First-principles data

crystal, space group, case, method, remark, isotropic ⁹¹Zr hyperfine coupling a [MHz]
HfZrO4, Pc, "substitutional antimony impurity at the hafnium site, polar orthorhombic phase, Hf and Zr in alternate (001) planes, charge -2, spin 1/2, about C1 symmetry, nucleus: Zr with 7 O at 2.08 to 2.29 Å, 3.33 Å from the atom with the most spin", HSE06 hybrid DFT, "hardly checked against measurements for such a metal; this charge is never the stable one; a lower, rearranged state exists; much of the isotropic part may be the PAW potential's error; the isotropic part is numerically unsure by about 3 MHz; the orbital term is left out, and may be large; the isotropic part lacks core polarization", 40.7
baddeleyite (ZrO2), -, "substitutional iron impurity at the zirconium site, charge 0, spin 2, about C1 symmetry, nucleus: Zr with 7 O at 2.04 to 2.27 Å, 3.15 Å from the atom with the most spin", PBEsol on HSE06 geometries, hardly checked against measurements for such a metal; the ground state is unsure; the isotropic part is numerically unsure by about 3 MHz; the isotropic part lacks core polarization, -4.16